Computed values

- AsSeI [P3m1, trigonal]: DFT-r2SCAN magnetic moment per atom 0.0 μ_B/atom
- Cs4Te2Cl3 [P4/mmm, tetragonal]: r2SCAN+rVV10 D_calc 4.37 g/cm³, energy above the convex hull of competing phases 42 meV/atom, E_coh 3.12 eV per atom, Fermi-level density of states 0.07 per eV per atom
- AgAu3Bi2 [R-3m]: DFT-r2SCAN E_form 0.0 eV per atom
- gallium monoselenide [C2/m, monoclinic]: r2SCAN+rVV10 electron effective mass 0.24 mₑ [measured: GaSe (phase not stated): electron mass 1.6 m_e (along c, indirect-gap conduction band minimum)]
- Cs2Te5 [Cmcm, orthorhombic]: r2SCAN+rVV10 electron effective mass 0.35 mₑ
- MgB4 [Pnma]: r2SCAN, of the electrons alone, at long wavelengths refractive index (RI) 3.246, linear birefringence 0.568
- LaCoBN [P4/nmm]: r2SCAN+rVV10 calculated VBM–CBM gap 0.0 eV
- LiCaCd [Imma, orthorhombic]: r2SCAN, for the best-conducting or the mean polarisation E_pl of the lowest plasmon mode (best-conducting or average polarization) 9.49 eV